Simulation summary

We ran r2SCAN with a full core hole on an O atom (neighbours Ga at 1.84 Å (which has 4 O), Ga at 1.86 Å (4 O), Ga at 1.98 Å (3 O); 2.16 Å from the defect) at an O vacancy (charge 0; the missing O was bonded to 3 Ga; nearest metals Ga at 1.4 Å, Ga at 1.6 Å, Ga at 2.3 Å, Ga at 3.1 Å and Ga at 3.6 Å) in a-Ga$_{2}$O$_{3}$ (remark: such values missed their lab check; a learned potential made the glass) and found that its O K-edge absorption onset shift relative to the same atom without the defect is -0.34 eV and its centre-of-gravity shift of the O K-edge absorption spectrum with respect to the same atom in the defect-free cell is -0.24 eV.
We ran HSE06-D3(BJ) on r2SCAN+rVV10 geometries on a bilayer of GaSe-type GaInS2 (S-In-Ga-S from the bottom) on HfSe2 midway between AbC AccA and AbC BaaB stacking (bottom-up stacking notation, uppercase anions, strained into a commensurate 1×1 cell) (remark: not checked against measurements; sensitive to the layer spacing, which this method didn't relax) and found that its energy relative to AbC AccA stacking is 28.55 meV per unit cell.
We ran PBE0-D3(BJ) on r2SCAN+rVV10 geometries on the reaction Si-N + HBr → Si-Br + H-N of one molecule with one Si-N bond in H-containing amorphous SiOCN (11 at.% H, simulated as Si$_{40}$O$_{40}$N$_{18}$C$_{10}$H$_{14}$) (single site selected for low E$_{TS}$, d(Si–N) = 1.69 Å, attacked Si bonded to 2 O + 2 N, leaving N to 1 H + 2 Si at θ = 117°, 135° from this bond) (remark: the glass is a bond-switching model; the attacked bond doesn't fully break) and found that its computed product-state energy gap of the cell at the Gamma point is 6.25 eV.
When ZrO$_{2}$:Y,Nb (6.25 and 6.25 cat%, respectively) in the monoclinic P21/c phase (lattice-matched to the polar phase's (001) plane under +2% biaxial strain, own minimum-energy orientation, cation disorder from a single Zr$_{28}$Y$_{2}$Nb$_{2}$O$_{64}$ SQS) is calculated with HSE06 on r2SCAN+rVV10 geometries (remark: not checked against measurements), the highest occupied state relative to that of the polar Pca2_1 film (anion alignment) is 0.04 eV and the ΔE$_{C}$ relative to the polar Pca21 film (aligned at the anions) is -0.10 eV.
When the reaction iPr-dad* → CH3CH(CH3)NCHCHNC(CH3)CH3* + H* on Ni/Si-terminated NiSi(010) (axes b < a < c) (iPr-dad: 1,4-diisopropyl-1,4-diazabutadiene) is calculated with rev-vdW-DF2 (remark: not checked against measurements), the Δ$_{r}$E for separately adsorbed species is -0.18 eV.
We ran PBEsol on randomly placed Br atoms on Al sites in Al [Fm-3m] (2.9 per 100 lattice sites) (remark: many defects may have changed form on relaxing) and found that its root-mean-square displacement of atoms from their ideal lattice positions is 0.18 Å and its maximum principal strain across cells, referenced to the volume-matched perfect crystal, with an uncertainty of up to 2 percentage points is 2.0 %.
We ran PBEsol on polar orthorhombic (Pca21) ZrO$_{2}$ with Gd on 12.5% of the cation sites and compensating vacancies on 3.12% of the O sites ((001) epitaxial film, biaxial strain of +2%, alloy modelled by one Zr$_{28}$Gd$_{4}$O$_{62}$ SQS, spatially uniform switching where the spacer layers turn polar and the polar layers turn into spacers) (remark: not checked against measurements; a more distorted form of the stress-free polar phase is lower) and found that its polarization switching barrier is 21.3 meV per formula unit, its energy of the switched state referenced to the as-built state, dopants staying on the same sites is 18.6 meV per formula unit and its spontaneous polarisation along c, taken as half the switched charge is 37.9 μC/cm2.
When a C atom (bonded to 3 H and C) of intact adsorbed EtSH on a-HfO$_{2}$ with F coverage of 6.7 nm⁻² (surface coverage 0.84 nm⁻²) is calculated with r2SCAN on r2SCAN+rVV10 geometries (remark: one small patch, and a learned potential made the glass; the surface is metastable, as it has a lower form), the initial-state Bader charge of C (no core hole) is 0.02 e, the Q$_{Bader}$ of C (final state, incl. core-hole charge) is -1.11 e and the adsorbate's uptake of Bader electrons in response to core ionisation (overstates the charge transfer) is 0.07.